We ran optB86b-vdW on C1b MnCoSb and found that its magnetic moment per atom is 1.00 μB per atom. Experimentally, it has a saturation moment per atom of 1.33 μB (C1b).